First-principles data

Within r2SCAN+rVV10, a Nb atom (in Cl4Nb; bonded to 4 Cl, and to 2 O of the surface) of reacted NbCl5 (split into Cl4Nb (on Hf and O) and Cl (on Hf)) on bare monoclinic HfO2(-111) (coverage 0.76 per nm²) (remark: other products may be lower) is found to have a shortest Nb–Cl bond of 2.28 angstrom, a Nb-Cl bond length (max) of 2.55 angstrom, a shortest adsorbate–surface Nb–O distance of 1.82 angstrom, a length of the longest bond from niobium to surface oxygen of 2.02 angstrom and a vertical offset Δz from the highest non-H atom of the pre-adsorption surface of 1.3 angstrom.